First-principles data

SrAu2ZnSn [I-4m2], (100) surface, 8.8 Å film by r²SCAN+SOC => vacuum work function 3.86 eV
CuMnZrS4 [Imma], neutral Cu-on-Zr antisite, 28-atom cell, from the pure elements by MACE-MPA-0 (machine-learned potential) => energy of formation 4.54 eV
famatinite-type Cu3AsSe4, Cr_{As} center, 1 in 4 by HISS => net spin magnetic moment per cell 1.687 μB, maximum local spin moment 3.046 μB
LaRhAl5 [P4/mmm, #123], La_{Rh}^0 center, 28-atom cell by DFT-PBEsol (remark: doubtful: a label or description may not fit the structure that was computed) => electronic density of states near the Fermi level (within about 0.4 eV) 0.469 states/eV per atom
Ti3CN2 [P4/nmm, #129], (100)-oriented surface, 4.5 Å film by DFT-HSE06 (remark: doubtful) => vacuum work function 3.39 eV
Au7Ag2In2 [C2/m] by r²SCAN+SOC => electronic density of states near the Fermi level (within about 0.4 eV) 0.301 states/eV per atom
Mn2Fe3Pd3Ni2 [P4mm, #99], (110)-oriented surface, 5.7 Å film by HSEsol (remark: not the ground state) => vacuum work function 4.42 eV
Ba2AuO2Br [R-3m], (11-20) surface, 8.6 Å film by SevenNet-l3i5 (machine-learned potential) => specific surface energy 0.38 J/m^2
CoCuAl2 [Fm-3m, #225] by EAM (force field) => min. optical phonon freq. at Γ (imag. as negative) 161.1 cm^-1
KNaTa2O6 [Fm-3m], Pb substituting for Na, 1 in 4 by rSCAN (remark: doubtful: it includes the strain energy of another functional's geometry) => substitution energy E_sub 2.34 eV
Co3Ni2Ag [P-6m2, #187] by DFT-r2SCAN => vt (polycrystal) 2.657 km s⁻¹, elastic Debye temperature θD 389.9 K
Ag4Sn [I4/m] by DFT-HSE06 => C33 101.2 GPa, C44 37.25 GPa, Voigt-Reuss-Hill Poisson ratio ν_VRH 0.371, polycrystalline longitudinal sound velocity 3.413 km s⁻¹, vt (polycrystal) 1.544 km s⁻¹, elastic Debye temperature θD 195.1 K
TaAl [I4_1/amd, #141] by PET-OMAD-S (machine-learned potential) => V/N 16.4 Å³/atom
In3Ga2Te5 [C2/m] by DFT-HSE06 => electronic density of states near the Fermi level (within about 0.2 eV) 0.331 states/eV per atom
ScPd5Te [P4/mmm, #123], Br_{Te} center, 1 in 4 by optB88-vdW => substitution energy E_sub 0.57 eV
Rh4CoGa5 [P4/mmm, #123], (110)-oriented surface, 8.4 Å film by DFT-PBEsol => vacuum work function 4.97 eV
M-type gadolinium tantalate [C2/c, #15], (110)-oriented surface, 14.4 Å film by HSEsol => ionization energy 6.24 eV
Ti3Zn2Ga [C2/m, #12], Cd_{Ga} center, 1 in 6 by BEEF-vdW (remark: doubtful: it includes the strain energy of another functional's geometry) => substitution energy E_sub 1.35 eV
Cu2SiO3 [Cmc2_1, #36], (110)-oriented surface, 14.0 Å film by DFT-r2SCAN => ionization energy 5.88 eV
La4Bi2AsN2 [C2/m, #12] by DFT-PBEsol (remark: doubtful) => electronic density of states near the Fermi level (within about 0.2 eV) 0.272 states/eV per atom
ordered In0.375Ga0.625As0.875Sb0.125 [P1, #1], Pb_{Ga} center (site 2 of 5), 1 in 10 by DFT-HSE06 (remark: doubtful: it includes the strain energy of another functional's geometry) => substitution energy E_sub 1.67 eV
CuAg2InTiSe4 [P-42m, #111] by rMS-RPBEl => CBM effective mass 0.77 m_0
ordered HgS0.75Se0.25 [P3m1, #156] by DFT-HSE06 => computed energy gap between occupied and unoccupied states 0.105 eV
Sn6Si5C [Cm, #8] by DFT-HSE06 => computed bandgap 0.00 eV